With r²SCAN+rVV10, we obtain for a slab model of the orthorhombic Pbcn HfO₂ (010) surface (free-standing, 6 cation layers) (2 adsorbed H₂O per face per 25 Å² surface unit cell, indices based on a 4.9 × 5.7 × 5.2 Å unit cell) (remark: not checked against measurements; it may have no barrier to the lower form; sensitive to the arrangement of H; only metastable) an interlayer spacing between cation layers 1 and 2 (numbered from the surface with the higher vacuum level) of 2.890 Å, an interlayer spacing between cation layers 2 and 3 (numbered from the surface with the higher vacuum level) of 2.865 Å, an interlayer spacing between cation layers 3 and 4 (numbered from the surface with the higher vacuum level) of 2.861 Å, an interlayer spacing between cation layers 4 and 5 (numbered from the surface with the higher vacuum level) of 2.865 Å and an interlayer spacing between cation layers 5 and 6 (numbered from the surface with the higher vacuum level) of 2.889 Å.